First-principles data

GGA-PBEsol gives an atomic S adsorbate on the (111)-oriented surface of copper (Fm$\bar{3}$m, #225) (unreconstructed, with the B step (close-packed, with a triangular microfacet), on the vicinal (332) surface with terraces 11.7 Å wide, one S per 7.6 Å of step, with S in the terrace's middle, in an fcc hollow, bonded to 3 Cu of the terrace) (remark: converged only to about 0.04 eV) a change in work function (Φ − Φ$_{clean}$) of 0.21 eV.